Computed values

short-circuited W(110)/Hf0.5Zr0.5O2(001)/W(110) capacitor with a polar Pca2_1 film, 8 cation planes thick, ordered alloy, bcc W strained to fit the film, abrupt single-domain model, polarization counted from cubic fluorite, with Zr in place of all the outermost cations at its top interface, polarized away from the top interface, at the interface that the polarization points away from by r2SCAN+rVV10 (remark: not checked against measurements) → areal number density of film O to electrode W contacts 18.9 per nm², minimum distance between O in the film and W in the electrode 2.06 angstrom, mean contact distance d(O_film–W_electrode) 2.17 angstrom, areal number density of film Zr to electrode W contacts 27.8 per nm², minimum distance between Zr in the film and W in the electrode 2.95 angstrom, mean contact distance d(Zr_film–W_electrode) 3.45 angstrom